Within optB88-vdW, the (10-10) surface of AgMnSe2 (space group P-3m1) (6.5 Å film) is found to have an electronic density of states near the Fermi level (within about 0.2 eV) of 0.366 states/eV per atom, a spin polarisation in the vicinity of the Fermi level of 99.95 % and a largest on-site spin moment of 4.040 Bohr magnetons.